DFT results

crystal  space group  system  method  remark  result
Zn3InAlO6  R3m, no. 160  evaluated at temperature T = 600 K  r²SCAN  -  lattice contribution to the thermal conductivity 11 W/(m·K); kL (no isotope scattering) 11 W/(m·K); lattice thermal conductivity at a grain size of 100 nm 7.0 W/(m·K); phononic thermal diffusivity 3.3 mm²/s; volumetric heat capacity at constant volume 3.36 MJ/(m³ K); heat-capacity-weighted relative anharmonic linewidth (% of phonon frequency) 2.4
CsPt2Se3  R-3m, no. 166  evaluated at temperature T = 600 K  r²SCAN+rVV10  -  lattice contribution to the thermal conductivity 1.2 W/(m·K); kL (no isotope scattering) 1.2 W/(m·K); lattice thermal conductivity at a grain size of 100 nm 1.0 W/(m·K); phononic thermal diffusivity 0.84 mm²/s; volumetric heat capacity at constant volume 1.47 MJ/(m³ K); heat-capacity-weighted relative anharmonic linewidth (% of phonon frequency) 2.0
Ag2O3  Fdd2, no. 43  evaluated at temperature T = 600 K  r²SCAN  -  lattice contribution to the thermal conductivity 10 W/(m·K); kL (no isotope scattering) 10 W/(m·K); lattice thermal conductivity at a grain size of 100 nm 6.8 W/(m·K); phononic thermal diffusivity 3.4 mm²/s; volumetric heat capacity at constant volume 3.09 MJ/(m³ K); heat-capacity-weighted relative anharmonic linewidth (% of phonon frequency) 1.3
AgHf2TeO8  Cmmm, no. 65  evaluated at temperature T = 300 K  r²SCAN  -  κph ∥ a 14 W/(m·K); lattice thermal conductivity κl in the b direction 13 W/(m·K); lattice thermal conductivity along [001] 12 W/(m·K)
MgCd3O4  Cmmm, no. 65  evaluated at temperature T = 300 K  r²SCAN  -  κph ∥ a 5.3 W/(m·K); lattice thermal conductivity κl in the b direction 5.2 W/(m·K); lattice thermal conductivity along [001] 5.6 W/(m·K)
Ho2O2(SO4)  C2/c, no. 15  evaluated at temperature T = 600 K  r²SCAN  -  κph ∥ a 1.4 W/(m·K); lattice thermal conductivity κl in the b direction 2.9 W/(m·K); lattice thermal conductivity along [001] 2.6 W/(m·K)
CrZrO4  P2/c, no. 13  evaluated at temperature T = 600 K  r²SCAN+U  -  κph ∥ a 5.4 W/(m·K); lattice thermal conductivity κl in the b direction 3.7 W/(m·K); lattice thermal conductivity along [001] 5.4 W/(m·K)
Cd4TeSeS2  I-42m, no. 121  evaluated at temperature T = 300 K  r²SCAN+rVV10  -  κph ∥ a 4.4 W/(m·K); lattice thermal conductivity κl in the b direction 4.4 W/(m·K); lattice thermal conductivity along [001] 3.9 W/(m·K)
α-Cu(IO3)2  -  evaluated at temperature T = 300 K  r²SCAN  -  lattice contribution to the thermal conductivity 1.6 W/(m·K); kL (no isotope scattering) 1.6 W/(m·K); lattice thermal conductivity at a grain size of 100 nm 1.3 W/(m·K); phononic thermal diffusivity 0.72 mm²/s; volumetric heat capacity at constant volume 2.21 MJ/(m³ K); heat-capacity-weighted relative anharmonic linewidth (% of phonon frequency) 3.5
CrGeSbO6  P42nm  at 600 K  r²SCAN+U  -  lattice contribution to the thermal conductivity 14 W/(m·K); kL (no isotope scattering) 15 W/(m·K); lattice thermal conductivity at a grain size of 100 nm 9.2 W/(m·K); phononic thermal diffusivity 4.0 mm²/s; volumetric heat capacity at constant volume 3.63 MJ/(m³ K); heat-capacity-weighted relative anharmonic linewidth (% of phonon frequency) 1.6
ZnAlCrS4  Imma, no. 74  evaluated at temperature T = 300 K  r²SCAN  -  κph ∥ a 15 W/(m·K); lattice thermal conductivity κl in the b direction 17 W/(m·K); lattice thermal conductivity along [001] 16 W/(m·K)
K2CuVS4  Fddd, no. 70  evaluated at temperature T = 300 K  r²SCAN+rVV10  -  lattice contribution to the thermal conductivity 1.2 W/(m·K); kL (no isotope scattering) 1.2 W/(m·K); lattice thermal conductivity at a grain size of 100 nm 1.0 W/(m·K); phononic thermal diffusivity 0.78 mm²/s; volumetric heat capacity at constant volume 1.56 MJ/(m³ K); heat-capacity-weighted relative anharmonic linewidth (% of phonon frequency) 3.4
AcBr3  P63/m  at 600 K  r²SCAN+rVV10  -  κph ∥ a 0.71 W/(m·K); lattice thermal conductivity κl in the b direction 0.71 W/(m·K); lattice thermal conductivity along [001] 1.2 W/(m·K)
Zn2CoWO6  R3, no. 146  evaluated at temperature T = 300 K  r²SCAN+U  -  κph ∥ a 2.3 W/(m·K); lattice thermal conductivity κl in the b direction 2.3 W/(m·K); lattice thermal conductivity along [001] 2.2 W/(m·K)
CaScAlSiO6  P21/c, no. 14  evaluated at temperature T = 600 K  r²SCAN  -  lattice contribution to the thermal conductivity 3.2 W/(m·K); kL (no isotope scattering) 3.2 W/(m·K); lattice thermal conductivity at a grain size of 100 nm 2.9 W/(m·K); phononic thermal diffusivity 1.0 mm²/s; volumetric heat capacity at constant volume 3.15 MJ/(m³ K); heat-capacity-weighted relative anharmonic linewidth (% of phonon frequency) 3.3
IrIn3  Pnma, no. 62  evaluated at temperature T = 300 K  r²SCAN  metallic, and in good metals electrons carry most of the heat; the lattice part leaves out scattering by electrons, so may be too high  κph ∥ a 2.0 W/(m·K); lattice thermal conductivity κl in the b direction 2.5 W/(m·K); lattice thermal conductivity along [001] 1.8 W/(m·K)
InGeS3  C2/m  at 300 K  r²SCAN+rVV10  -  lattice contribution to the thermal conductivity 2.6 W/(m·K); kL (no isotope scattering) 2.6 W/(m·K); lattice thermal conductivity at a grain size of 100 nm 2.0 W/(m·K); phononic thermal diffusivity 1.6 mm²/s; volumetric heat capacity at constant volume 1.66 MJ/(m³ K); heat-capacity-weighted relative anharmonic linewidth (% of phonon frequency) 2.6
3R-Lu2CCl2  -  evaluated at temperature T = 300 K  r²SCAN+rVV10  -  lattice contribution to the thermal conductivity 9.5 W/(m·K); kL (no isotope scattering) 9.7 W/(m·K); lattice thermal conductivity at a grain size of 100 nm 6.0 W/(m·K); phononic thermal diffusivity 5.2 mm²/s; volumetric heat capacity at constant volume 1.84 MJ/(m³ K); heat-capacity-weighted relative anharmonic linewidth (% of phonon frequency) 1.3
Gadox (Gd2O2S)  -  evaluated at temperature T = 300 K  r²SCAN  -  κph ∥ a 16 W/(m·K); lattice thermal conductivity κl in the b direction 16 W/(m·K); lattice thermal conductivity along [001] 11 W/(m·K)
defect chalcopyrite CdGa2S4  -  evaluated at temperature T = 600 K  r²SCAN  -  lattice contribution to the thermal conductivity 3.2 W/(m·K); kL (no isotope scattering) 3.3 W/(m·K); lattice thermal conductivity at a grain size of 100 nm 1.9 W/(m·K); phononic thermal diffusivity 1.8 mm²/s; volumetric heat capacity at constant volume 1.76 MJ/(m³ K); heat-capacity-weighted relative anharmonic linewidth (% of phonon frequency) 2.4
CaY2O4  Cmcm, no. 63  evaluated at temperature T = 600 K  r²SCAN  -  lattice contribution to the thermal conductivity 2.7 W/(m·K); kL (no isotope scattering) 2.7 W/(m·K); lattice thermal conductivity at a grain size of 100 nm 2.4 W/(m·K); phononic thermal diffusivity 0.98 mm²/s; volumetric heat capacity at constant volume 2.79 MJ/(m³ K); heat-capacity-weighted relative anharmonic linewidth (% of phonon frequency) 6.9
InAl(BO3)2  R-3  at 600 K  r²SCAN  -  κph ∥ a 9.4 W/(m·K); lattice thermal conductivity κl in the b direction 9.4 W/(m·K); lattice thermal conductivity along [001] 7.5 W/(m·K)
SbTeI  C2/m, no. 12  evaluated at temperature T = 600 K  r²SCAN+rVV10  -  lattice contribution to the thermal conductivity 0.59 W/(m·K); kL (no isotope scattering) 0.59 W/(m·K); lattice thermal conductivity at a grain size of 100 nm 0.53 W/(m·K); phononic thermal diffusivity 0.51 mm²/s; volumetric heat capacity at constant volume 1.15 MJ/(m³ K); heat-capacity-weighted relative anharmonic linewidth (% of phonon frequency) 6.3
PdCrSbO6  P42nm, no. 102  evaluated at temperature T = 300 K  r²SCAN+U  -  κph ∥ a 25 W/(m·K); lattice thermal conductivity κl in the b direction 25 W/(m·K); lattice thermal conductivity along [001] 37 W/(m·K)